formula & system & functional & remark & binding energy of the Ni 2p3/2 photoemission line (zero at the Fermi level, calibrated using one measured line) [eV] \\
\hline
clean (010) face of orthorhombic NiSi (Pnma, shortest axis b) & surface Ni atom (bonded to H and 4 Si, and to Si of the adsorbate; 0.2 Å above the adsorbate-free surface's top heavy atom; one of 2 alike) beside intact adsorbed Si2H6, coverage 0.89 per nm² & RPBE ΔSCF on r2SCAN+rVV10 geometries & its lab check passed, but had no case like this; the thin slab distorts; the surface is metastable, as it has a lower form; its calibration, in a metal, may not carry over; at best metastable, as a reacted form is lower & 853.42 \\